Computed values

Task: estimate the HSE06 (relaxed in HSE06) result for a substitutional nitrogen impurity (N_O) in amorphous In-Ga-Zn-O of composition In:Ga:Zn = 1:2:1 (on a threefold O site with Ga (1.85, 1.86 Å) and In (2.22 Å) neighbors in the defect-free host, Fermi energy at the conduction band edge, with respect to ½N2 and ½O2) (remark: a learned potential made the glass; not checked against measurements, and a related check on crystals missed; one site in one model).
Answer: ΔE_f (charge 0) 4.59 eV

Q: What does HSE06 (relaxed in HSE06) give for a substitutional fluorine impurity (F_O) in amorphous In-Ga-Zn-O of composition In:Ga:Zn = 10:1:1 (on O site, pre-defect bond distances to Ga/In/In = 1.84/2.04/2.14 Å, E_C − E_F = 0, w.r.t. ½F2 and ½O2) (remark: a learned potential made the glass; not checked against measurements; one site in one model; includes a lasting rearrangement of the glass)?
A: The ΔE_f (charge -1) is 0.51 eV.

Q: What does HISS give for interstitial H atom in the vicinity of the a-HfO2/a-InGa3Zn2O8 interface (d = 6.3 Å from interface 1 into a-InGa3Zn2O8, bonding: 1 O (q = +1), 1 Ga + 1 Zn (q = -1), E_F = VBM of a-InGa3Zn2O8, reference: molecular H2) (remark: one site in one model; includes a wider rearrangement of the stack; not converged with the cell's size; not checked against measurements)?
A: The ΔE_f, charge state +1 is -4.24 eV.

Task: estimate the r2SCAN+rVV10//rev-vdW-DF2 result for Zr(MeCp)2 adsorbed on Si-terminated ZrSi2(021) (axes c < a < b) (remark: the same calculation in rev-vdW-DF2 missed its lab check).
Answer: E_f [reference phases: Zr(s), CH4(g), H2(g)] 10.17 eV

Task: estimate the RPBE//rev-vdW-DF2 result for NH2N adsorbed on the Ir (211) facet (remark: the same calculation in rev-vdW-DF2 missed its lab check).
Answer: E_form using NH3 gas and H2 gas as references 1.16 eV

Task: estimate the r2SCAN+rVV10//rev-vdW-DF2 result for CHCCH adsorbed on the Mo (321) facet (remark: the same calculation in rev-vdW-DF2 missed its lab check).
Answer: E_form using CH4 gas and H2 gas as references 2.27 eV

Q: What does rev-vdW-DF2 give for Ni(cyclo[C(CHCH3)CHCHCHCH])(EtCp) adsorbed on Ni(111) (remark: this method missed its lab check)?
A: The E_f [reference phases: Ni(s), CH4(g), H2(g)] is 11.89 eV.

Task: estimate the r2SCAN result for O interstitial in amorphous In-Ga-O (In:Ga = 1:1) (at a site where it rests at charge 0 as a peroxide ion, with O bonded to Ga at 1.92 Å, Ga at 2.08 Å, In at 2.56 Å, and O bonded to Ga at 2.07 Å, In at 2.12 Å, Fermi level at the conduction band minimum, against ½O2) (remark: a learned potential made the glass; not checked against measurements, and a related check on crystals missed; one site in one model).
Answer: ΔE_f (charge 0) 1.02 eV and ΔE_f (charge -2) -0.14 eV

Q: What does optB88-vdW//rev-vdW-DF2 give for surface-bound B2 on silicon-terminated C54-TiSi2(111) (remark: the same calculation in rev-vdW-DF2 missed its lab check)?
A: The E_form using BH3 gas and H2 gas as references is -1.45 eV.

Q: What does DD-PBE0 give for O interstitial in 3:1:1 (In:Ga:Zn) amorphous In-Ga-Zn oxide (at a site where it rests at charge 0 as a peroxide ion, with O bonded to Zn at 2.01 Å, Zn at 2.01 Å, Zn at 2.09 Å, and O bonded to Zn at 1.95 Å, In at 2.42 Å, Zn at 2.46 Å, Fermi level at the conduction band minimum, against ½O2) (remark: a learned potential made the glass; not checked against measurements, and a related check on crystals missed; a single hole may be bound too weakly; one site in one model)?
A: The ΔE_f (charge -1) is 0.40 eV.

Q: What does optB88-vdW//rev-vdW-DF2 give for adsorbed CH3N on Si-terminated tetragonal WSi2(112) (remark: the same calculation in rev-vdW-DF2 missed its lab check)?
A: The formation energy relative to CH4(g), NH3(g) and H2(g) is 0.14 eV.

Task: estimate the HSE06 (relaxed in HSE06) result for interstitial O in amorphous In-Ga-Zn oxide (In:Ga:Zn = 4:1:1) (at a site where it rests at charge 0 as a peroxide ion, with O bonded to In at 2.10 Å, In at 2.37 Å, and O bonded to In at 2.23 Å, In at 2.28 Å, Fermi level at the conduction band minimum, against ½O2) (remark: a learned potential made the glass; not checked against measurements, and a related check on crystals missed; one site in one model; a lower form of another sort isn't counted).
Answer: ΔE_f (charge -1) 0.13 eV

Task: estimate the HISS result for a substitutional nitrogen impurity (N_O) in amorphous In-Ga-Zn-O of composition In:Ga:Zn = 4:2:3 (site-averaged, Fermi level at the conduction band minimum (n-type limit), ½N2 and ½O2 references) (remark: a learned potential made the glass; not checked against measurements, and a related check on crystals missed).
Answer: ΔE_f (charge +1) 6.14 eV and ΔE_f (charge -1) 3.87 eV

Task: estimate the r2SCAN result for the nitrogen-on-oxygen substitutional defect in InGaZnO4 (amorphous) (Fermi level at the conduction band edge, reference states ½N2 and ½O2, oxygen site with original nearest neighbors Ga (1.91 Å) and In (2.14, 2.26, 2.33 Å)) (remark: a learned potential made the glass; not checked against measurements, and a related check on crystals missed; a single hole may be bound too weakly; one site in one model).
Answer: ΔE_f (charge 0) 4.87 eV

Q: What does r2SCAN give for oxygen interstitial (O_i) in amorphous In2O3 (at a site where it rests at charge 0 as a peroxide ion, with O bonded to In at 2.21 Å, In at 2.45 Å, In at 2.57 Å, and O bonded to In at 2.18 Å, In at 2.23 Å, Fermi level at the conduction band minimum, against ½O2) (remark: a learned potential made the glass; not checked against measurements, and a related check on crystals missed; a single hole may be bound too weakly; one site in one model; a lower form of another sort isn't counted)?
A: The ΔE_f (charge -1) is 0.13 eV.

Task: estimate the r2SCAN+rVV10//rev-vdW-DF2 result for adsorbed CH3CCH2N(CH3)CH3 on Al/Ni-terminated NiAl(110) (remark: the same calculation in rev-vdW-DF2 missed its lab check).
Answer: formation energy relative to CH4(g), NH3(g) and H2(g) 4.95 eV

Task: estimate the RPBE//rev-vdW-DF2 result for Cp adsorbed on Ni/Si-terminated NiSi(111) (remark: the same calculation in rev-vdW-DF2 missed its lab check).
Answer: E_form using CH4 gas and H2 gas as references 5.93 eV

Q: What does r2SCAN+rVV10//rev-vdW-DF2 give for adsorbed SiHN(CH3)2 on Co/Si-terminated CoSi2(110) (remark: the same calculation in rev-vdW-DF2 missed its lab check)?
A: The formation energy (gas-phase reference states: CH4, NH3, SiH4, H2) is 0.56 eV.

Task: estimate the optB88-vdW//rev-vdW-DF2 result for Si-terminated hexagonal MoSi2(10-11) with adsorbed CH3CHCH (remark: the same calculation in rev-vdW-DF2 missed its lab check).
Answer: E_form using CH4 gas and H2 gas as references 1.96 eV

Q: What does DD-PBE0 give for a substitutional fluorine impurity (F_O) in amorphous In-Ga-Zn-O of composition In:Ga:Zn = 1:3:6 (site-averaged, Fermi level at the conduction band minimum (n-type limit), ½F2 and ½O2 references) (remark: a learned potential made the glass; not checked against measurements; some of its traps are shallow in r2SCAN, and may ionise in a larger cell)?
A: The ΔE_f (charge -1) is 0.06 eV.

Q: What does rev-vdW-DF2 give for CH2CC adsorbed on Al-terminated RuAl(100) precovered with 1.9 tmm per nm² (1.07 nm² cell, tmm: trimethylenemethane) (remark: this method missed its lab check on clean surfaces)?
A: The E_form using CH4 gas and H2 gas as references is 4.27 eV and the adsorption energy difference from the bare surface (positive if weaker) is 0.05 eV.

Task: estimate the HSE06 result for amorphous gallium zinc oxide (1:5 Ga:Zn) with one O replaced by Cl (site: O, original bonds: Zn 1.96/2.00/2.02/2.03 Å, Fermi level: CBM, reference states: ½Cl2 and ½O2) (remark: a learned potential made the glass; not checked against measurements; one site in one model).
Answer: ΔE_f (charge +1) 1.36 eV

Q: What does rev-vdW-DF2 give for SiH2Cl adsorbed on the mixed cobalt/silicon-terminated (100) face of CoSi already carrying 20.5 cobalt adatoms per square nanometer (1.17 nm² of surface per periodic cell) (remark: this method missed its lab check on clean surfaces; an adsorbed state may be short-lived)?
A: The formation energy relative to SiH4(g), HCl(g) and H2(g) is -2.98 eV and the adsorption energy difference from the bare surface (positive if weaker) is -0.69 eV.

Task: estimate the optB88-vdW//rev-vdW-DF2 result for CCCH2O adsorbed on the Cu (111) facet (remark: the same calculation in rev-vdW-DF2 missed its lab check).
Answer: formation energy relative to CH4(g), H2O(g) and H2(g) 5.40 eV